When a Zn_i-N_O pair in zinc oxide (charge +2, spin 1/2, about C1 symmetry, nucleus: Zn with 3 O at 1.85 to 2.20 Å, 1 N at 1.97 Å and 2 Zn at 2.48 to 2.67 Å, 1.97 Å from the atom with the most spin) is calculated with PBEsol on HSE06 geometries (remark: the sign means little, as η is near 1), the ⁶⁷Zn quadrupolar coupling constant C_Q is 35.3 MHz.

We ran HSE06 on Zn_Ga in monoclinic IGZO (P2/m) (Ga and Zn ordered in rows, charge +1, spin 1, about Cs symmetry, nucleus: Zn with 4 O at 1.94 to 1.99 Å, 2.47 Å from the atom with the most spin, mean of 2 alike) (remark: the sign means little, as η is near 1) and found that its ⁶⁷Zn quadrupolar coupling constant C_Q is 6.03 MHz and its η_Q is 0.95.